DFT results

At the GGA-PBEsol level, Sc2Ti3Te4 (No. 12) shows a D_calc of 6.04 g/cc and a density of states at the Fermi level of 0.81 per eV per atom. At the r2SCAN meta-GGA level, CaLaW4Si4C2 (No. 65) (no spin) shows a formation energy of -0.34 eV/atom.